Compound	Space group	System	Theory	Remark	Substitutional energy [eV]
trigonal MoNbW	No. 156	Pb-on-Nb substitution, 1-in-9 replacement	PET-OMAD-S (machine-learned potential)	-	2.47
rhombohedral Al₄AsP₃	No. 160	Ge-on-Al substitution (site 3 of 4), 1-in-16 replacement	PBE+D3(BJ)	doubtful: it includes the strain energy of another functional's geometry	1.81
In4Al2As3Sb3	P3m1	Ge substituting for Sb (site 3 of 3), 1 in 9	MACE-MPA-0 (machine-learned potential)	-	0.58
YInAlN3	P3m1	C substituting for N (next to 3 Al and 3 Y), 1 in 12	PBE	-	3.44